MnAsSe(001) (P21/c, no. 14), 5.3 Å thick layer by PBEsol → density of states within about 0.2 eV of the Fermi level 0.606 states/eV per atom, spin polarisation near the Fermi level 4.63 %, largest spin moment on one atom 2.038 μB
Cd3In2O6 (R3m, no. 160), lead substitutional on indium (Pb_In) (5-fold site), 1 out of 6 by r²SCAN → lattice constant a 3.575 Å, lattice constant c 45.31 Å, mean distance from the doped site to its 5 nearest neighbours 2.143 Å, change in volume per atom 1.517 %